DFT results

compound & system & method & remark & result \\
\hline
anatase TiO$_2$(001) hydroxylated to 4.7 terminal OH groups/nm² & Ti atom (in C6H15O3Ti; bonded to 3 O, and to 2 O of the surface) of the adsorbed product of the step O-H* + Ti(OEt)4 → O-Ti(OEt)3* + EtOH, adsorption density 0.78 nm⁻² & r²SCAN ΔSCF on r²SCAN+rVV10 geometries & its lab check passed, but had no case like this; the real surface's full reconstruction is left out; the product may have lower forms; less sure for a transition metal in a compound & binding energy offset of the titanium 2p3/2 photoemission peak from the substrate's own peak -0.58 eV; ΔBE_initial(Ti 2p3/2) vs. substrate peak -1.02 eV; Ti 2p3/2 final-state shift vs. the substrate line 0.44 eV \\
I transfer from adsorbed SiIN(CH$_3$)$_2$ to the Mo/Si-terminated tetragonal MoSi$_2$(110) surface to give SiN(CH$_3$)$_2$* and I* & - & r²SCAN+rVV10//rev-vdW-DF2 & the same calculation in rev-vdW-DF2 missed its lab check; an adsorbate has partly split; the saddle has no imaginary mode on a rigid slab & E$_a$ from the adsorbed reactant 0.04 eV \\
interstitial H in a non-crystalline In-W-Zn mixed oxide (In:W:Zn = 3:1:2 by moles of metal) & site-averaged & HISS & a learned potential made the glass; not checked against measurements & reaction energy ΔE for converting the hydride to OH beside two trapped electrons in the -1 charge state -0.53 eV \\
Ru(0001), with a quarter layer of O in hcp hollows (2×2) & band of the symmetric C-H stretch of CH3 bonded to Pt (3 modes per cell) at the reacting site after the step Pt(MeCp)Me3 → C9H15Pt* + H* (Pt(MeCp)Me3 dissociates at a C-H bond of the ring's methyl), 1.0 nm² cell & GGA-PBEsol & not checked against measurements; the product may have lower forms & infrared band strength per cell for out-of-plane polarisation 24 km/mol \\
a-Si:H with C_H = 10 at.% (simulation cell: H$_{12}$Si$_{108}$) & reaction Si-Si + HCl → Si-Cl + H-Si of one molecule with one Si-Si bond, minimum over the sampled bonds of this type & r²SCAN on r²SCAN+rVV10 geometries & barely checked against measurements; a learned potential made the glass; some cells of the glass have a lower form; probably about 0.2 eV too low, to judge by coupled cluster on molecules; the molecule may have easier ways to react; the attacked bond doesn't fully break & energy of the transition state with respect to the separated reactants (free molecule and glass) 0.22 eV \\
α-cristobalite SiO$_2$(101) slab terminated by 4.9 single Si–OH groups per nm² of surface & etch step (*NH)Si(CH3)3 + HF(g) + H2O(g) → *NH2 + H2O(g) + SiF(CH3)3(g) (HF breaking the last Si-N back bond, with H2O as the proton's relay), periodic slab with a lateral area of 1.63 nm² & HSE06-D3(BJ)//r²SCAN+rVV10 & r2SCAN+rVV10 missed its lab check on barriers & reaction barrier measured from the adsorbed initial state 0.88 eV; energy of the transition state with respect to the infinitely separated reactants -0.61 eV; reverse barrier height measured from the adsorbed product state 0.96 eV \\
glassy GeSe$_2$ & reaction Ge-Se + HBr → Ge-Br + H-Se of one molecule with one Ge-Se bond, at one Ge–Se–Ge linkage of 94°, 2.44 Å breaking bond selected for a low-energy final state, target Ge bonded to 2 Se, leaving Se to 2 Ge & r²SCAN+rVV10 & a learned potential made the glass; leaves out any barrier to the bond's final parting & zero-point energy correction to the transition-state energy relative to the free gas and the empty glass -0.02 eV \\
intermediate of the gas-phase ligand exchange Ta((CH3)3CN)(N(CH3)2)3 + AlH(CH3)2 → TaH((CH3)3CN)(N(CH3)2)2 + Al(N(CH3)2)(CH3)2 & singlet, with both the reactant and the product bonds & ωB97M-V//ωB97X-D3(BJ) & not checked against measurements & relative enthalpy at 298 K (vs. separated reactants) -150.9 kJ/mol \\